[r2SCAN] Ni2Al3 (space group P-3m1), Br hopping between interstitial positions, in its equilibrium configuration Br kicks out a host Ni atom and occupies its site (remark: not checked against measurements; the lowest interstitial has a host atom off its site, which may take a high barrier to reach; reaching this path from the most stable site may cost more): classical energy barrier to three-dimensional migration (no ZPE) = 2.87 eV, migration energy for three-dimensional diffusion including zero-point energy = 2.86 eV
[r2SCAN+rVV10 on rescaled r2SCAN geometries] TiC (space group Fm-3m), P migration by the interstitial mechanism, at rest P takes a site of C and pushes that atom out (remark: not checked against measurements; the lowest interstitial has a host atom off its site, which may take a high barrier to reach; in the undisturbed crystal it would dissolve less, bind to vacancies more strongly and perhaps move faster; a lower path may have been missed; reaching this path from the most stable site may cost more): classical energy barrier to three-dimensional migration (no ZPE) = 3.44 eV, E_m for 3D diffusion (incl. r2SCAN ZPE) = 3.44 eV
[r2SCAN on rescaled RPBE geometries] cobalt (space group P63/mmc), F hopping between interstitial positions, spin-polarized, FM order (remark: not checked against measurements; this functional tends to overestimate metals' moments): classical energy barrier to three-dimensional migration (no ZPE) = 0.41 eV, 3D diffusion barrier with RPBE zero-point correction = 0.38 eV
[RPBE on rescaled r2SCAN geometries] hafnium nitride (space group Fm-3m), Ar hopping between interstitial positions, in its equilibrium configuration Ar kicks out a host N atom and occupies its site (remark: not checked against measurements; the small cell strains the interstitial, raising its energy; the small cell strains the saddle, raising its energy): classical energy barrier to three-dimensional migration (no ZPE) = 1.94 eV, E_m for 3D diffusion (incl. r2SCAN ZPE) = 1.92 eV
[r2SCAN+rVV10 on rescaled r2SCAN geometries] Nb4N3 (space group I4/mmm), H migration by the interstitial mechanism (remark: not checked against measurements; a lower path may have been missed): classical energy barrier to three-dimensional migration (no ZPE) = 3.45 eV, E_m for 3D diffusion (incl. r2SCAN ZPE) = 3.57 eV
[r2SCAN+rVV10 on rescaled r2SCAN geometries] vanadium disilicide (space group P6222), F hopping between interstitial positions (remark: not checked against measurements; reaching this path from the most stable site may cost more): classical energy barrier to three-dimensional migration (no ZPE) = 0.58 eV, E_m for 3D diffusion (incl. r2SCAN ZPE) = 0.56 eV
[r2SCAN on rescaled RPBE geometries] nickel (space group Fm-3m), B hopping between interstitial positions, spin-polarized, FM order (remark: the same calculation in RPBE missed its lab check on diffusivities; this functional tends to overestimate metals' moments): classical energy barrier to three-dimensional migration (no ZPE) = 1.51 eV, 3D diffusion barrier with RPBE zero-point correction = 1.48 eV
[r2SCAN+rVV10 on rescaled r2SCAN geometries] dititanium nitride (space group P42/mnm), P hopping between interstitial positions, in its equilibrium configuration P kicks out a host N atom and occupies its site (remark: not checked against measurements; the lowest interstitial has a host atom off its site, which may take a high barrier to reach; in the undisturbed crystal it would dissolve less, bind to vacancies more strongly and perhaps move faster; a lower path may have been missed; reaching this path from the most stable site may cost more): classical energy barrier to three-dimensional migration (no ZPE) = 2.87 eV, E_m for 3D diffusion (incl. r2SCAN ZPE) = 2.86 eV
[r2SCAN] ruthenium monosilicide (space group Pm-3m), He hopping between interstitial positions (remark: not checked against measurements; the barrier differs much at the rougher settings that chose the path): classical energy barrier to three-dimensional migration (no ZPE) = 0.62 eV, migration energy for three-dimensional diffusion including zero-point energy = 0.56 eV
[RPBE on rescaled r2SCAN geometries] titanium diboride (space group P6/mmm), F hopping between interstitial positions (remark: not checked against measurements): classical energy barrier to three-dimensional migration (no ZPE) = 2.21 eV, E_m for 3D diffusion (incl. r2SCAN ZPE) = 2.18 eV
[r2SCAN+rVV10 on rescaled r2SCAN geometries] Ti2AlC (space group P63/mmc), Cl migration by the interstitial mechanism (remark: not checked against measurements; a lower path may have been missed): classical energy barrier to three-dimensional migration (no ZPE) = 5.09 eV, E_m for 3D diffusion (incl. r2SCAN ZPE) = 5.09 eV
[r2SCAN+rVV10 on rescaled r2SCAN geometries] tungsten (space group Pm-3n), P hopping between interstitial positions (remark: not checked against measurements): classical energy barrier to three-dimensional migration (no ZPE) = 0.45 eV, E_m for 3D diffusion (incl. r2SCAN ZPE) = 0.42 eV